Calculated properties

## amorphous 1:1:4 indium-gallium-zinc oxide, O atom (bonded to 1 In and 3 Zn; 2.78 Å from the defect) at an O vacancy (charge +2; the missing O was bonded to 1 In and 3 Zn; nearest metals Zn at 1.8 Å, Zn at 2.0 Å, Zn at 2.2 Å, In at 2.4 Å and Ga at 3.5 Å)
DFT (r2SCAN) results
remark: such values missed their lab check; a learned potential made the glass
quadrupole coupling C_Q of ¹⁷O: 3.67 MHz
field-gradient asymmetry η: 0.73

## amorphous 10:1:1 indium-gallium-zinc oxide, O atom (bonded to 3 In and 1 Ga at 1.86 to 2.36 Å), undefected host, quenched structure no. 5
LAK on r2SCAN geometries results
remark: such values missed their lab check; a learned potential made the glass
quadrupole coupling C_Q of ¹⁷O: 2.26 MHz